Calculated properties

crystal & space group & case & observed & theory & remark & workfunction [eV] \\
\hline
Sr$_4$Mg$_3$Al(110) surface & P4/mmm & film 8.6 angstroms in thickness & - & DFT (PBEsol) & - & 2.90 \\
Ba$_5$Ag(110) surface & P4/mmm & film 11.7 angstroms in thickness & - & HSE06 hybrid DFT & - & 2.30 \\
Sc$_3$Ru$_2$Co(101) surface & P4/mmm & film 11.9 angstroms in thickness & - & HSE06 hybrid DFT & - & 3.45 \\
Sc$_2$Ge(001) surface & P4/nmm & film 14.8 angstroms in thickness & - & vdW-DF3-opt2 & - & 3.40 \\
Ti$_2$RuB$_2$(100) surface & P4/mbm & film 11.6 angstroms in thickness & - & DFT (PBEsol) & - & 3.87 \\
ZrCuGa(100) surface & Pnma & film 9.7 angstroms in thickness & - & r2SCAN meta-GGA & - & 4.68 \\
Pd$_5$BiSe$_2$ & - & Sb dopant on a Bi site in a sheet, substituted fraction x = 1/4 & - & optB88-vdW & - & 4.84 \\
AlB2-type CrB$_2$(11$\bar{2}$0) surface & - & film 7.4 angstroms in thickness & CrB2 (P6/mmm): work function = 3.18 eV & BLYP & - & 5.17 \\
VPd$_{11}$(010) surface & Cmmm & film 5.8 angstroms in thickness & - & r2SCAN meta-GGA & - & 4.91 \\
Sc$_4$PtNi$_2$Au(10$\bar{1}$0) surface & R$\bar{3}$m & film 6.6 angstroms in thickness & - & r2SCAN meta-GGA & - & 3.38 \\
RuCo$_4$Ni$_3$(110) surface & Pmm2 & film 6.1 angstroms in thickness & - & r2SCAN meta-GGA & doubtful & 4.94 \\
Hf$_4$Sb$_2$AsP(11$\bar{2}$0) surface & P$\bar{3}$m1 & film 7.6 angstroms in thickness & - & r2SCAN meta-GGA & - & 4.13 \\